Relaxed structures from a DFT study of SiH2CH3 adsorbed on Si-terminated Mo3Si(110) precovered with 17.7 Si per nm²

They can include metastable forms and reference structures, such as a clean host or a free molecule. Learned potentials proposed many of the starting structures, and made any amorphous part.

A slab (CH5Mo48Si49), relaxed in rev-vdW-DF2 with the first 32 atoms held:
103
Lattice="11.9807 0 0 -3.9936 11.2955 0 0 0 27.5" pbc="T T F"
Si 5.99 0 6
Si 9.984 1.412 6
Si 1.997 2.824 6
Si 5.99 4.236 6
Si -1.997 5.648 6
Si 1.997 7.06 6
Si 5.99 8.472 6
Si -1.997 9.884 6
Mo 0.499 0.706 6.865
Mo 3.494 0.706 6.865
Mo -0.499 3.53 6.865
Mo 8.486 3.53 6.865
Mo 4.493 6.354 6.865
Mo 7.488 6.354 6.865
Mo 0.499 9.178 6.865
Mo 3.494 9.178 6.865
Mo 7.987 0.706 7.729
Mo 5.99 2.118 7.729
Mo 3.994 3.53 7.729
Mo 1.997 4.942 7.729
Mo 0 6.354 7.729
Mo -1.997 7.766 7.729
Mo 7.987 9.178 7.729
Mo 5.99 10.589 7.729
Mo 1.498 2.118 8.594
Mo 10.483 2.118 8.594
Mo 6.489 4.942 8.594
Mo 9.485 4.942 8.594
Mo 2.496 7.766 8.594
Mo 5.491 7.766 8.594
Mo -1.498 10.589 8.594
Mo 1.498 10.589 8.594
Si -0.01 4.222 9.449
Si 3.991 9.858 9.449
Si 0.004 0.012 9.466
Si 3.973 1.401 9.459
Si 8.002 2.846 9.465
Si 4.011 5.657 9.461
Si 7.969 7.041 9.473
Si 0.012 8.492 9.454
Mo 9.459 0.654 10.298
Mo 6.53 0.753 10.277
Mo 5.463 3.478 10.284
Mo 2.529 3.577 10.302
Mo 1.463 6.288 10.273
Mo -1.467 6.416 10.288
Mo -2.554 9.134 10.289
Mo 6.523 9.209 10.316
Mo 1.973 0.696 11.204
Mo 0.004 2.142 11.18
Mo 10.006 3.562 11.179
Mo 8 4.95 11.213
Mo 6 6.348 11.231
Mo 3.986 7.732 11.191
Mo 2.006 9.191 11.166
Mo 0.008 10.615 11.173
Mo -0.436 7.86 12.088
Mo 4.443 10.445 12.112
Mo 4.409 2.052 12.172
Mo 7.586 2.146 12.172
Mo 0.476 4.873 12.194
Mo 3.536 5.024 12.178
Mo 8.434 7.739 12.209
Mo 7.525 10.681 12.223
Si 1.874 7.013 12.608
Si 6.092 0.125 12.705
Si 9.93 1.286 12.726
Si 2.02 2.918 12.74
Si 5.908 4.091 12.713
Si -1.891 5.779 12.668
Si -1.988 9.767 12.658
Si 6.066 8.513 12.764
Si 0.746 9.641 13.474
Si 3.232 0.449 13.598
Si 0.573 1.144 13.633
Si -0.912 3.188 13.591
Si 7.269 5.871 13.588
Si 3.284 8.847 13.607
Si 8.673 3.794 13.671
Si 4.821 6.546 13.664
Si 8.059 0.58 14.336
Si 5.965 2.118 14.352
Si 3.864 3.545 14.401
Si 2.16 5.354 14.363
Si 5.942 10.438 14.359
Si 8.43 9.709 14.453
Si -1.692 6.36 14.923
Si -0.27 8.193 14.966
Si 8.086 7.476 15.089
Si 0.125 4.531 15.174
Si 1.741 2.509 15.321
Si 6.025 4.368 15.324
Si 2.04 7.608 15.279
Si 5.666 8.155 15.318
Si 1.938 11.15 15.29
Si -1.385 10.377 15.495
H 4.582 6.024 17.538
Si 2.786 7.764 17.524
H 3.615 8.987 17.738
H 2.992 5.318 17.921
C 3.644 6.19 18.088
H 1.498 7.93 18.279
H 3.872 6.247 19.163

A slab (CH5Mo48Si49), relaxed in rev-vdW-DF2 with the first 32 atoms held:
103
Lattice="11.9807 0 0 -3.9936 11.2955 0 0 0 27.5" pbc="T T F"
Si 5.99 0 6
Si 9.984 1.412 6
Si 1.997 2.824 6
Si 5.99 4.236 6
Si -1.997 5.648 6
Si 1.997 7.06 6
Si 5.99 8.472 6
Si -1.997 9.884 6
Mo 0.499 0.706 6.865
Mo 3.494 0.706 6.865
Mo -0.499 3.53 6.865
Mo 8.486 3.53 6.865
Mo 4.493 6.354 6.865
Mo 7.488 6.354 6.865
Mo 0.499 9.178 6.865
Mo 3.494 9.178 6.865
Mo 7.987 0.706 7.729
Mo 5.99 2.118 7.729
Mo 3.994 3.53 7.729
Mo 1.997 4.942 7.729
Mo 0 6.354 7.729
Mo -1.997 7.766 7.729
Mo 7.987 9.178 7.729
Mo 5.99 10.589 7.729
Mo 1.498 2.118 8.594
Mo 10.483 2.118 8.594
Mo 6.489 4.942 8.594
Mo 9.485 4.942 8.594
Mo 2.496 7.766 8.594
Mo 5.491 7.766 8.594
Mo -1.498 10.589 8.594
Mo 1.498 10.589 8.594
Si 3.992 9.859 9.446
Si 0.005 0.012 9.467
Si 3.972 1.399 9.463
Si 8.001 2.847 9.466
Si -0.005 4.228 9.454
Si 4.013 5.655 9.46
Si 7.966 7.036 9.467
Si 0.008 8.494 9.455
Mo 9.462 0.656 10.294
Mo 6.53 0.753 10.277
Mo 5.463 3.474 10.287
Mo 2.53 3.576 10.303
Mo 1.468 6.299 10.287
Mo -1.464 6.416 10.288
Mo -2.562 9.128 10.278
Mo 6.522 9.209 10.316
Mo 1.973 0.7 11.213
Mo 0.005 2.146 11.18
Mo 10.005 3.561 11.171
Mo 8.001 4.953 11.217
Mo 5.996 6.344 11.229
Mo 3.981 7.73 11.182
Mo 2.004 9.188 11.155
Mo 0.01 10.614 11.183
Mo -0.449 7.859 12.098
Mo 4.449 10.443 12.109
Mo 4.411 2.046 12.175
Mo 7.587 2.147 12.171
Mo 0.479 4.889 12.189
Mo 3.54 5.022 12.169
Mo 8.42 7.736 12.208
Mo 7.529 10.678 12.236
Si -2.008 9.763 12.605
Si 6.093 0.125 12.705
Si 9.934 1.287 12.723
Si 2.015 2.933 12.75
Si 5.911 4.087 12.713
Si -1.907 5.782 12.664
Si 1.875 7.038 12.667
Si 6.047 8.506 12.752
Si 0.83 9.576 13.467
Si 3.239 0.438 13.614
Si 0.564 1.142 13.636
Si -0.897 3.191 13.579
Si 7.279 5.855 13.601
Si 3.3 8.848 13.584
Si 8.696 3.78 13.669
Si 4.832 6.535 13.666
Si 8.068 0.584 14.335
Si 5.969 2.118 14.352
Si 3.873 3.563 14.387
Si 2.223 5.431 14.395
Si 8.364 9.575 14.396
Si 5.928 10.412 14.366
Si -1.569 6.324 14.905
Si -0.149 8.157 15.021
Si 0.198 4.526 15.139
Si 8.128 7.376 15.15
Si 1.764 2.516 15.286
Si 6.02 4.366 15.335
Si -1.443 10.178 15.308
Si 1.958 11.135 15.278
Si 5.666 8.114 15.356
Si 2.275 7.686 15.458
Si -1.744 10.96 17.521
H 0.942 0.386 17.607
H 3.833 1.588 17.66
H 4.592 0.085 18.245
C 3.662 0.671 18.242
H -1.891 9.666 18.269
H 3.421 0.953 19.278

A slab (CH5Mo48Si49), relaxed in rev-vdW-DF2 with the first 32 atoms held:
103
Lattice="11.9807 0 0 -3.9936 11.2955 0 0 0 27.5" pbc="T T F"
Si 5.99 0 6
Si 9.984 1.412 6
Si 1.997 2.824 6
Si 5.99 4.236 6
Si -1.997 5.648 6
Si 1.997 7.06 6
Si 5.99 8.472 6
Si -1.997 9.884 6
Mo 0.499 0.706 6.865
Mo 3.494 0.706 6.865
Mo -0.499 3.53 6.865
Mo 8.486 3.53 6.865
Mo 4.493 6.354 6.865
Mo 7.488 6.354 6.865
Mo 0.499 9.178 6.865
Mo 3.494 9.178 6.865
Mo 7.987 0.706 7.729
Mo 5.99 2.118 7.729
Mo 3.994 3.53 7.729
Mo 1.997 4.942 7.729
Mo 0 6.354 7.729
Mo -1.997 7.766 7.729
Mo 7.987 9.178 7.729
Mo 5.99 10.589 7.729
Mo 1.498 2.118 8.594
Mo 10.483 2.118 8.594
Mo 6.489 4.942 8.594
Mo 9.485 4.942 8.594
Mo 2.496 7.766 8.594
Mo 5.491 7.766 8.594
Mo -1.498 10.589 8.594
Mo 1.498 10.589 8.594
Si -0.011 4.222 9.448
Si 3.991 9.858 9.449
Si 0.004 0.012 9.466
Si 3.973 1.401 9.46
Si 8.002 2.846 9.465
Si 4.011 5.657 9.461
Si 7.97 7.041 9.473
Si 0.012 8.492 9.456
Mo 9.459 0.655 10.297
Mo 6.529 0.753 10.278
Mo 5.463 3.478 10.284
Mo 2.529 3.577 10.301
Mo 1.463 6.288 10.273
Mo -1.467 6.417 10.289
Mo -2.553 9.133 10.29
Mo 6.523 9.208 10.317
Mo 1.972 0.695 11.204
Mo 0.003 2.141 11.177
Mo 10.005 3.561 11.178
Mo 7.999 4.95 11.213
Mo 6 6.349 11.232
Mo 3.986 7.732 11.189
Mo 2.005 9.19 11.168
Mo 0.007 10.613 11.175
Mo -0.437 7.854 12.097
Mo 4.443 10.447 12.11
Mo 4.408 2.054 12.17
Mo 7.585 2.148 12.174
Mo 0.476 4.872 12.192
Mo 3.536 5.023 12.176
Mo 8.434 7.739 12.212
Mo 7.525 10.682 12.221
Si 1.877 7.011 12.61
Si 6.09 0.128 12.707
Si 9.93 1.287 12.726
Si 2.019 2.916 12.736
Si 5.908 4.093 12.713
Si -1.891 5.773 12.666
Si -1.987 9.766 12.658
Si 6.065 8.513 12.765
Si 0.747 9.64 13.475
Si 3.235 0.449 13.595
Si 0.575 1.144 13.632
Si -0.91 3.188 13.591
Si 7.271 5.868 13.593
Si 3.283 8.851 13.602
Si 8.675 3.794 13.671
Si 4.822 6.543 13.666
Si 8.06 0.579 14.335
Si 5.97 2.125 14.354
Si 3.862 3.537 14.398
Si 2.152 5.335 14.355
Si 5.944 10.439 14.357
Si 8.429 9.713 14.454
Si -1.688 6.392 14.907
Si -0.249 8.207 14.995
Si 8.082 7.481 15.09
Si 0.112 4.539 15.176
Si 1.736 2.517 15.321
Si 6.007 4.379 15.333
Si 2.063 7.588 15.264
Si 5.66 8.157 15.321
Si 1.938 11.154 15.289
Si -1.389 10.392 15.498
Si 2.861 7.679 17.49
H 3.866 6.594 17.713
H 3.475 9.008 17.788
H 0.847 6.432 18.294
H 0.596 8.194 18.409
C 1.33 7.387 18.553
H 1.604 7.354 19.618

A slab (CH5Mo48Si49), relaxed in rev-vdW-DF2 with the first 32 atoms held:
103
Lattice="11.9807 0 0 -3.9936 11.2955 0 0 0 27.5" pbc="T T F"
Si 5.99 0 6
Si 9.984 1.412 6
Si 1.997 2.824 6
Si 5.99 4.236 6
Si -1.997 5.648 6
Si 1.997 7.06 6
Si 5.99 8.472 6
Si -1.997 9.884 6
Mo 0.499 0.706 6.865
Mo 3.494 0.706 6.865
Mo -0.499 3.53 6.865
Mo 8.486 3.53 6.865
Mo 4.493 6.354 6.865
Mo 7.488 6.354 6.865
Mo 0.499 9.178 6.865
Mo 3.494 9.178 6.865
Mo 7.987 0.706 7.729
Mo 5.99 2.118 7.729
Mo 3.994 3.53 7.729
Mo 1.997 4.942 7.729
Mo 0 6.354 7.729
Mo -1.997 7.766 7.729
Mo 7.987 9.178 7.729
Mo 5.99 10.589 7.729
Mo 1.498 2.118 8.594
Mo 10.483 2.118 8.594
Mo 6.489 4.942 8.594
Mo 9.485 4.942 8.594
Mo 2.496 7.766 8.594
Mo 5.491 7.766 8.594
Mo -1.498 10.589 8.594
Mo 1.498 10.589 8.594
Si -0.01 4.223 9.448
Si 3.991 9.858 9.45
Si 0.004 0.011 9.465
Si 3.973 1.4 9.46
Si 8.002 2.846 9.465
Si 4.011 5.658 9.461
Si 7.97 7.041 9.473
Si 0.012 8.492 9.456
Mo 9.457 0.654 10.298
Mo 6.529 0.754 10.277
Mo 5.462 3.478 10.283
Mo 2.529 3.577 10.3
Mo 1.463 6.29 10.274
Mo -1.466 6.417 10.29
Mo -2.553 9.134 10.29
Mo 6.523 9.209 10.317
Mo 1.972 0.695 11.203
Mo 0.003 2.141 11.176
Mo 10.005 3.561 11.176
Mo 7.998 4.951 11.211
Mo 6 6.35 11.232
Mo 3.986 7.733 11.191
Mo 2.006 9.19 11.169
Mo 0.007 10.612 11.176
Mo -0.438 7.852 12.1
Mo 4.441 10.445 12.113
Mo 4.406 2.055 12.169
Mo 7.584 2.149 12.171
Mo 0.475 4.871 12.189
Mo 3.536 5.024 12.175
Mo 8.434 7.74 12.21
Mo 7.526 10.682 12.219
Si 1.877 7.01 12.613
Si 6.088 0.129 12.705
Si 9.929 1.287 12.725
Si 2.018 2.915 12.735
Si 5.908 4.094 12.711
Si -1.893 5.772 12.666
Si -1.987 9.767 12.659
Si 6.065 8.514 12.766
Si 0.748 9.637 13.475
Si 3.237 0.448 13.595
Si 0.574 1.144 13.631
Si -0.911 3.187 13.588
Si 7.274 5.87 13.592
Si 3.281 8.849 13.614
Si 8.674 3.794 13.67
Si 4.824 6.539 13.668
Si 8.056 0.58 14.334
Si 2.144 5.328 14.349
Si 5.973 2.131 14.35
Si 3.861 3.537 14.398
Si 5.947 10.446 14.354
Si 8.425 9.709 14.451
Si -1.675 6.394 14.906
Si -0.246 8.216 15.012
Si 8.088 7.477 15.093
Si 0.108 4.534 15.176
Si 1.736 2.515 15.322
Si 6.006 4.383 15.332
Si 2.059 7.576 15.275
Si 5.667 8.162 15.313
Si 1.927 11.16 15.279
Si -1.399 10.4 15.499
Si 2.886 7.492 17.49
H 4.031 6.535 17.57
H 4.082 9.668 17.746
H 1.712 6.856 18.182
C 3.277 9.148 18.285
H 2.388 9.795 18.286
H 3.596 8.99 19.326

A slab (Mo48Si48), relaxed in rev-vdW-DF2 with the first 32 atoms held:
96
Lattice="11.9807 0 0 -3.9936 11.2955 0 0 0 27.5" pbc="T T F"
Si 5.99 0 6
Si 9.984 1.412 6
Si 1.997 2.824 6
Si 5.99 4.236 6
Si -1.997 5.648 6
Si 1.997 7.06 6
Si 5.99 8.472 6
Si -1.997 9.884 6
Mo 0.499 0.706 6.865
Mo 3.494 0.706 6.865
Mo -0.499 3.53 6.865
Mo 8.486 3.53 6.865
Mo 4.493 6.354 6.865
Mo 7.488 6.354 6.865
Mo 0.499 9.178 6.865
Mo 3.494 9.178 6.865
Mo 7.987 0.706 7.729
Mo 5.99 2.118 7.729
Mo 3.994 3.53 7.729
Mo 1.997 4.942 7.729
Mo 0 6.354 7.729
Mo -1.997 7.766 7.729
Mo 7.987 9.178 7.729
Mo 5.99 10.589 7.729
Mo 1.498 2.118 8.594
Mo 10.483 2.118 8.594
Mo 6.489 4.942 8.594
Mo 9.485 4.942 8.594
Mo 2.496 7.766 8.594
Mo 5.491 7.766 8.594
Mo -1.498 10.589 8.594
Mo 1.498 10.589 8.594
Si 3.99 9.859 9.447
Si 0.004 0.011 9.467
Si 3.974 1.398 9.462
Si 7.999 2.842 9.464
Si -0.002 4.229 9.452
Si 4.011 5.655 9.461
Si 7.969 7.043 9.47
Si 0.008 8.49 9.45
Mo 6.528 0.748 10.285
Mo 9.46 0.657 10.297
Mo 5.465 3.476 10.285
Mo 2.531 3.575 10.304
Mo 1.473 6.301 10.291
Mo -1.466 6.415 10.285
Mo -2.553 9.138 10.293
Mo 6.521 9.209 10.319
Mo 1.974 0.694 11.204
Mo 0.005 2.139 11.174
Mo 10.004 3.554 11.162
Mo 7.997 4.946 11.202
Mo 5.997 6.345 11.226
Mo 3.982 7.729 11.182
Mo 1.996 9.176 11.157
Mo 0.003 10.601 11.174
Mo -0.457 7.836 12.094
Mo 4.446 10.441 12.105
Mo 4.41 2.054 12.166
Mo 7.588 2.144 12.173
Mo 0.484 4.881 12.176
Mo 3.54 5.027 12.172
Mo 8.43 7.744 12.195
Mo 7.526 10.684 12.226
Si 6.08 0.114 12.714
Si 9.936 1.293 12.732
Si 2.019 2.921 12.743
Si 5.914 4.096 12.715
Si -1.907 5.758 12.657
Si 1.869 7.04 12.69
Si -1.98 9.764 12.675
Si 6.051 8.506 12.759
Si 0.763 9.586 13.473
Si 3.258 0.437 13.585
Si 0.572 1.149 13.635
Si -0.892 3.204 13.582
Si 7.296 5.872 13.589
Si 3.272 8.867 13.576
Si 8.691 3.791 13.668
Si 4.841 6.529 13.673
Si 8.063 0.575 14.333
Si 5.974 2.125 14.351
Si 3.857 3.528 14.399
Si 2.205 5.389 14.386
Si 8.412 9.692 14.447
Si 5.929 10.406 14.361
Si -1.569 6.469 14.847
Si 0.149 4.584 15.142
Si 8.144 7.457 15.093
Si -0.129 8.257 15.133
Si 1.713 2.53 15.325
Si 6.014 4.382 15.322
Si 1.943 11.151 15.288
Si 2.282 7.646 15.421
Si 5.683 8.106 15.362
Si -1.413 10.399 15.471
